Formula, Space group, Case, Theory, Bulk modulus [GPa], measured
antifluorite K2Se, -, at 3 GPa, PBEsol, 30, -
tetragonal perovskite O3PbTi, -, -, PBEsol, 73, bulk modulus 81.56 GPa
C2GeW, R3m, -, MACE-MPA-0 (machine-learned potential), 186, -
Al2Mo3Ti3, R32, -, PET-OMat-S (machine-learned potential), 149, -